Simulation summary

Compound & Case & Theory & Remark & ⁷¹Ga QCC (C_Q) [MHz] \\
\hline
amorphous InGaZnO$_{4}$ with a low mass density of 4.75 g cm⁻³ & Ga atom (bonded to 4 O at 1.78 to 1.91 Å), pristine structure from quench run 8 & LAK on r2SCAN geometries & such values missed their lab check; a learned potential made the glass & 27.1 \\